Task: estimate the WC result for MoIr3 [#194].
Answer: density of states N(E) averaged over approximately EF ± 0.4 eV 0.613 states/eV per atom

Task: estimate the HISS result for the ScCu3Ga2 (10-10) surface [#194] (10.7 Å thick film).
Answer: density of states N(E) averaged over approximately EF ± 0.2 eV 0.322 states/eV per atom